Computed values

Task: estimate the r2SCAN+rVV10 result for CaLaPTe (R3m, #160).
Answer: B/G ratio 1.60, vl 4.65 km/s, transverse acoustic velocity 2.71 km/s, average speed of sound 3.01 km/s, T_Debye 289 K and minimum lattice contribution to the thermal conductivity 0.58 W/mK

Task: estimate the r2SCAN result for CsKCrO4 (P21/m).
Answer: DOS effective mass md* of the conduction band 17 m₀, Nc at 300 K 1.7e+21 cm⁻³, energy separation to the next conduction band 0.00 eV, mh* 7.0 m₀, hole DOS mass mdh 10 m₀ and Nv at 300 K 8.1e+20 cm⁻³